Formula	Space group	Case	Theory	Remark	Workfunction [eV]
W2MoVO8	#65	(010) surface plane, 3.4 Å film	GGA-PBEsol	-	4.92
Ti2PS2	#166	two-dimensional (2D) nanosheet, 2 layers	optB88-vdW	-	5.85
RuS	P4/nmm	sheet, 2 layers	r2SCAN+D3(BJ)	-	4.80
CaCo4Sn6	-	film, in (001) orientation,, about 9 Å thick (on the ordered crystal's own axes)	HSE	doubtful: this k-mesh is coarse for a metal	4.53
NiAuIn2	-	film, in (11-20) orientation,, about 8 Å thick, with Al for the outermost In	HSE	-	4.41
TaSn2S6	#12	two-dimensional (2D) nanosheet, 1 layer	DFT-LDA	doubtful	5.74
SrY4Rh5	#123	(110) surface plane, 7.2 Å film	HSE	-	3.54
Au3AgSn3	#148	(10-11) surface plane, 12.9 Å film	vdW-DF3-opt1	-	4.44
Mg6PtAg2	#164	(10-10) surface plane, 16.2 Å film	r2SCAN+SOC	doubtful: the cells may differ in a second way, such as a distortion that only some of them made, so their differences needn't come from the stated change	3.67
Sr2AgGa	P4/mmm	(110) surface, 13.5 Å film	GGA-PBEsol	-	2.85
CaMg2Y3	#123	(110) surface plane, 10.6 Å film	r²SCAN	-	3.25
Ti3VC2P2	P3m1	(11-20) surface, 4.7 Å film	r²SCAN	-	4.23